Simulation summary

r2SCAN gives hexagonal YMgGa (P6̄2m, no. 189) a Q_LSP (−ε′/ε″) at 633 nm of 0.09, a solar absorptance at zero transmittance of 41 %, a visible light transmission (VLT) through a 10 nm film of 18 %, a bandwidth of hyperbolic dispersion of 0.00 eV and an average interband contribution to Im(ε) in the 800–2500 nm range of 36.